At the PBEsol level, Br2 Cl1 In1 Sr1 (space group P2_1/m, monoclinic) (-1.2% biaxial strain in the (001) plane) shows a lowest Γ-point phonon frequency excluding acoustic modes (imaginary reported as negative) of 26.62 cm^-1, an average high-frequency dielectric constant of 4.124 and an orientationally averaged refractive index in the long-wavelength limit of 2.031.

At the MVS level, BaCrF6 (space group R-3m) shows a DOS near EF (about ±0.2 eV) of 0.844 states/eV per atom, a spin polarization near EF of 100 % and a maximum spin magnetic moment on a single atom of 2.057 μ_B.

According to PET-MAD-S 1.6 (machine-learned potential), C1 Ge3 Pb1 Si3 (space group Pmm2, orthorhombic) has an average volume per atom of 20 Å^3/atom.

At the HSE06 level, Cd4HgS5 (space group I-4m2) shows a calculated minimum vertical band gap of 1.675 eV.

At the PBEsol level, Mg2 Se1 Te3 Zn2 (space group P-4m2, tetragonal) (+2.25% shear strain between [100] and [001]) shows a lowest Γ-point phonon frequency excluding acoustic modes (imaginary reported as negative) of 36.79 cm^-1, an average high-frequency dielectric constant of 6.876 and an orientationally averaged refractive index in the long-wavelength limit of 2.622.

At the HISS level, Cd1 Cu2 Pb1 S2 Se2 (space group Fmm2, orthorhombic) (on the lattice of Cu2CdVS2Se2) (remark: doubtful) shows a calculated minimum vertical band gap of 0.754 eV.

At the PET-OMat-S (machine-learned potential) level, magnesium silver indium selenide (Mg2AgInSe4) (space group I-42m, tetragonal) (-1.5% biaxial strain in the (100) plane) shows an average volume per atom of 28 Å^3/atom.

At the r2SCAN+D3(BJ)-ATM level, BaCaBO3F (space group P-6) shows an average volume per atom of 15 Å^3/atom.

According to PBEsol, Na2HgTe2 (space group P21/m) (on the lattice of In2HgTe2) has a mean nearest-neighbour distance of 3.069 angstrom and an average Na-site bond length (6 nearest neighbors) of 3.211 angstrom.

According to r2SCAN, Mg2ScSn intermetallic (space group P4/mmm, tetragonal) (at 6 GPa) (remark: without LO-TO splitting) has a maximum zone-center phonon frequency (no LO-TO splitting) of 311 cm^-1.

At the r2SCAN level, Al1 B4 N5 (space group I-4m2, tetragonal) (-2% uniaxial strain along [110]) (remark: without LO-TO splitting) shows a maximum zone-center phonon frequency (no LO-TO splitting) of 1224 cm^-1.

According to PBEsol on HSE06 bands with spin–orbit coupling, ordered Ge0.125Si0.875 (space group P3m1, trigonal) (remark: doubtful) has a 300 K hole mobility μp, avg. over crystal directions of 2191 cm²/(V s), a hole drift mobility μp (⊥ c, T = 300 K) of 2702 cm²/(V s), an average hole drift mobility in the plane of strain at room temperature of 1936 cm²/(V s) and a hole mobility μ⊥ at room temperature (perpendicular to the strain plane) of 2702 cm²/(V s).

According to r2SCAN+D3(BJ), Au2 K2 S1 Se3 (space group Amm2, orthorhombic) (remark: doubtful: it includes the strain energy of another functional's geometry) has an E_f of -0.7 eV per atom.

At the rVV10 level, S2 Se4 Zr3 (space group P-3m1, trigonal) (on the lattice of Pt3S2Se4) shows a DOS near EF (about ±0.2 eV) of 0.166 states/eV per atom.

At the r2SCAN level, RbRhS2 (space group R3m) shows an effective mass of electrons of 0.46 mₑ.

At the SOGGA level, Cs2PdH4 (space group P42/mnm) shows an average high-frequency dielectric constant of 2.969, an orientationally averaged refractive index in the long-wavelength limit of 1.723 and a birefringence n∥ − n⊥ relative to the optic axis of 0.017.